Computed values

compound; space group; system; functional; result
4Hb-TaSe2; P63/mmc; -; r2SCAN+rVV10; DOS near E_F (about ±0.4 eV) 0.530 states/eV per atom
intermetallic Ru4Co5; I4/mmm; -; DFT-PBEsol; "DOS near E_F (about ±0.4 eV) 1.388 states/eV per atom; spin polarization near E_F -2.79 %; maximum atom-resolved spin moment 0.379 Bohr magnetons"
Ti5V3C2N2; Cm; -; MS-B86bl; DOS near E_F (about ±0.4 eV) 0.555 states/eV per atom
niobium telluride (Nb3Te4); P63/m; vanadium substituting for niobium, 1-in-12 replacement; r2SCAN+D3(BJ); DOS near E_F (about ±0.4 eV) 0.428 states/eV per atom